Simulation summary

## ordered Zr0.4Ti0.6N (C2/m)
PBE results
heat of formation: -1.70 eV per atom

## ordered Sn0.25Si0.75C (P-43m)
PBE results
⟨ε∞⟩: 7.941
long-wavelength index of refraction (isotropic average): 2.818
refractive index difference ne − no: 0.000

## HfSiO4 (110) surface (F-43m), film 11.6 angstroms in thickness
PBEsol results
⟨dNN⟩: 1.671 angstrom
separation of the film's two opposite outermost atomic planes: 10.99 angstrom
shortest interatomic distance d_min: 1.545 angstrom

## γ-AlTi
PBE results
density of electronic states g(E) within roughly 0.4 eV on either side of the Fermi level: 0.893 states/eV per atom
directionally averaged bare plasma frequency: 4.843 eV
basal-plane Drude plasma energy ħω_p: 5.028 eV
free-carrier plasma energy in the c direction: 4.449 eV
⟨ρλ⟩ (orientational average): 8.824 10⁻¹⁶ Ω m²
ρ0λ within the basal plane: 8.131 10⁻¹⁶ Ω m²

## MgPb3O4 (P4mm), neutral O vacancy (4-fold site), 32-atom cell, from the pure elements
LDA results
remark: doubtful: it includes the strain energy of another functional's geometry
energy of formation: 3.88 eV

## ordered GeS0.5Se0.5, neutral Ge vacancy (next to 2 S and 1 Se) in a sheet, 32 atoms per supercell
PBEsol results
calculated maximum gap around the Fermi energy: 1.139 eV
calculated occupied-unoccupied gap: 0.000 eV

## SiSe2 (110) surface (I-42d), film 6.3 angstroms in thickness
LDA results
electron affinity (EA): 4.53 eV

## rutile ZnF2 (001) surface (P4_2/mnm), film 7.9 angstroms in thickness
HSE06@PBE results
ionization energy: 9.68 eV

## TiCu, (001) film, about 12 Å thick, with Zr for the outermost Ti
PBE results
net magnetization: 0.15 Bohr magnetons per atom

## alpha-cristobalite GeO2 (100) surface, film 5.0 angstroms in thickness
PBE0@PBE results
calculated minimum vertical band gap: 6.297 eV
measured: bulk GeO2 (rutile, P42/mnm): band gap 4.68 eV

## Ti2CN (10-10) surface (R-3m), film 3.5 angstroms in thickness
PBEsol results
E_surf: 3.01 J/m2

## PdFeAs2Se2 (100) surface (P2_1), film 5.8 angstroms in thickness
PBEsol results
remark: doubtful: the gap is so narrow that the bands may be crossed or inverted
calculated band gap Eg: 0.03 eV

## NbS2 (R-3m), 2D form, 1-layer
PBE+D3(BJ) results
WF: 5.28 eV

## PtTe (10-11) surface (R-3m), film 10.1 angstroms in thickness
PBEsol results
⟨dNN⟩: 2.567 angstrom
separation of the film's two opposite outermost atomic planes: 10.60 angstrom
shortest interatomic distance d_min: 2.558 angstrom

## Ge2BiSbTe5 (Cm)
LAK results
remark: doubtful: it includes the strain energy of another functional's geometry
heat of formation: 0.02 eV per atom

## Sc3In2GaN6 (C2/m)
r2SCAN results
heat of formation: -1.03 eV per atom